DFT results

Hf2Si (I4/mcm) by the bands' velocities (r2SCAN, with PBEsol's spin-orbit correction) => plasma energy ħω_p (r2SCAN) 3.47 eV
MoCoB (Pnma) by r2SCAN => plasma energy ħω_p (r2SCAN) 1.91 eV, ρ(300 K) for 8 nm × 8 nm wire from r2SCAN 55.9 micro-ohm cm, phonon contribution to the resistivity at 77 K (Ziman formula, r2SCAN meta-GGA) 3.16 micro-ohm cm, Drude relaxation time at room temperature (r2SCAN) 33.2 fs, temperature coefficient of resistivity (TCR) due to electron-phonon scattering at room temperature, calculated with r2SCAN 0.427 % per K, resistivity ratio of the least conductive to the most conductive direction at the r2SCAN level 1.71
Pt4B3 (C2/c) by r2SCAN => plasma energy ħω_p (r2SCAN) 4.63 eV, ρ(300 K) for 8 nm × 8 nm wire from r2SCAN 42.0 micro-ohm cm, phonon contribution to the resistivity at 77 K (Ziman formula, r2SCAN meta-GGA) 6.06 micro-ohm cm, Drude relaxation time at room temperature (r2SCAN) 7.5 fs, temperature coefficient of the phonon-limited resistivity at room temperature 0.370 % per K, resistivity ratio of the least conductive to the most conductive direction at the r2SCAN level 2.52
Y2Ni5Cu5 (Pmmm) by r2SCAN => plasma energy ħω_p (r2SCAN) 3.79 eV, ρ(300 K) for 8 nm × 8 nm wire from r2SCAN 16.8 micro-ohm cm, phonon-limited electrical resistivity at 77 K from the Ziman formula 2.53 micro-ohm cm, Drude relaxation time at room temperature (r2SCAN) 21.2 fs, temperature coefficient of resistivity (TCR) due to electron-phonon scattering at room temperature, calculated with r2SCAN 0.363 % per K, resistivity ratio of the least conductive to the most conductive direction at the r2SCAN level 2.67
Zr2BSb (P63/mmc), spin-orbit: if heavy by the bands' velocities (r2SCAN, with PBEsol's spin-orbit correction) => plasma energy ħω_p (r2SCAN) 4.33 eV
Sn2Se3 (P-3m1) by the bands' velocities (r2SCAN, with PBEsol's spin-orbit correction) => plasma energy ħω_p (r2SCAN) 2.54 eV
HfTi5N5 (C2/m) by r2SCAN => plasma energy ħω_p (r2SCAN) 3.69 eV, ρ(300 K) for 8 nm × 8 nm wire from r2SCAN 52.0 micro-ohm cm, phonon contribution to the resistivity at 77 K (Ziman formula, r2SCAN meta-GGA) 2.95 micro-ohm cm, Drude relaxation time at room temperature (r2SCAN) 8.5 fs, temperature coefficient of the phonon-limited resistivity at room temperature 0.449 % per K, resistivity ratio of the least conductive to the most conductive direction at the r2SCAN level 1.70
Zr6CN5 (C2/m) by r2SCAN => plasma energy ħω_p (r2SCAN) 6.28 eV, ρ(300 K) for 8 nm × 8 nm wire from r2SCAN 30.6 micro-ohm cm, phonon contribution to the resistivity at 77 K (Ziman formula, r2SCAN meta-GGA) 1.34 micro-ohm cm, Drude relaxation time at room temperature (r2SCAN) 7.3 fs, temperature coefficient of resistivity (TCR) due to electron-phonon scattering at room temperature, calculated with r2SCAN 0.446 % per K, resistivity ratio of the least conductive to the most conductive direction at the r2SCAN level 1.26
Ca3Pd7Si4 (C2/m) by r2SCAN => plasma energy ħω_p (r2SCAN) 3.13 eV, ρ(300 K) for 8 nm × 8 nm wire from r2SCAN 51.3 micro-ohm cm, phonon contribution to the resistivity at 77 K (Ziman formula, r2SCAN meta-GGA) 7.41 micro-ohm cm, Drude relaxation time at room temperature (r2SCAN) 10.7 fs, temperature coefficient of resistivity (TCR) due to electron-phonon scattering at room temperature, calculated with r2SCAN 0.368 % per K, resistivity ratio of the least conductive to the most conductive direction at the r2SCAN level 1.82
B2 PdBe by r2SCAN => plasma energy ħω_p (r2SCAN) 7.29 eV, ρ(300 K) for 8 nm × 8 nm wire from r2SCAN 24.2 micro-ohm cm, phonon-limited electrical resistivity at 77 K from the Ziman formula 1.27 micro-ohm cm, Drude relaxation time at room temperature (r2SCAN) 9.1 fs, temperature coefficient of resistivity (TCR) due to electron-phonon scattering at room temperature, calculated with r2SCAN 0.405 % per K, resistivity ratio of the least conductive to the most conductive direction at the r2SCAN level 1.00
Ni3RhSi4 (Pm) by r2SCAN => plasma energy ħω_p (r2SCAN) 4.26 eV, ρ(300 K) for 8 nm × 8 nm wire from r2SCAN 26.7 micro-ohm cm, phonon-limited electrical resistivity at 77 K from the Ziman formula 8.08 micro-ohm cm, Drude relaxation time at room temperature (r2SCAN) 7.2 fs, temperature coefficient of resistivity (TCR) due to electron-phonon scattering at room temperature, calculated with r2SCAN 0.348 % per K, resistivity ratio of the least conductive to the most conductive direction at the r2SCAN level 3.70
Zr4Ga2S (C2/m) by r2SCAN => plasma energy ħω_p (r2SCAN) 3.47 eV, ρ(300 K) for 8 nm × 8 nm wire from r2SCAN 59.6 micro-ohm cm, phonon contribution to the resistivity at 77 K (Ziman formula, r2SCAN meta-GGA) 7.39 micro-ohm cm, Drude relaxation time at room temperature (r2SCAN) 8.8 fs, temperature coefficient of the phonon-limited resistivity at room temperature 0.363 % per K, resistivity ratio of the least conductive to the most conductive direction at the r2SCAN level 1.32
B13C2 (R-3m) by r2SCAN => plasma energy ħω_p (r2SCAN) 3.24 eV, ρ(300 K) for 8 nm × 8 nm wire from r2SCAN 42.9 micro-ohm cm, phonon contribution to the resistivity at 77 K (Ziman formula, r2SCAN meta-GGA) 0.97 micro-ohm cm, Drude relaxation time at room temperature (r2SCAN) 9.9 fs, temperature coefficient of resistivity (TCR) due to electron-phonon scattering at room temperature, calculated with r2SCAN 0.682 % per K, resistivity ratio of the least conductive to the most conductive direction at the r2SCAN level 2.25
PrSn2 (Cmmm) by r2SCAN => plasma energy ħω_p (r2SCAN) 4.41 eV, ρ(300 K) for 8 nm × 8 nm wire from r2SCAN 44.2 micro-ohm cm, phonon-limited electrical resistivity at 77 K from the Ziman formula 6.43 micro-ohm cm, Drude relaxation time at room temperature (r2SCAN) 8.3 fs, temperature coefficient of resistivity (TCR) due to electron-phonon scattering at room temperature, calculated with r2SCAN 0.343 % per K, resistivity ratio of the least conductive to the most conductive direction at the r2SCAN level 1.86
Hf6O (R-3) by the bands' velocities (r2SCAN, with PBEsol's spin-orbit correction) => plasma energy ħω_p (r2SCAN) 2.02 eV
rock-salt NbC (Fm-3m) by r2SCAN => plasma energy ħω_p (r2SCAN) 7.66 eV, ρ(300 K) for 8 nm × 8 nm wire from r2SCAN 28.3 micro-ohm cm, phonon contribution to the resistivity at 77 K (Ziman formula, r2SCAN meta-GGA) 3.00 micro-ohm cm, Drude relaxation time at room temperature (r2SCAN) 3.6 fs, temperature coefficient of resistivity (TCR) due to electron-phonon scattering at room temperature, calculated with r2SCAN 0.400 % per K, resistivity ratio of the least conductive to the most conductive direction at the r2SCAN level 1.00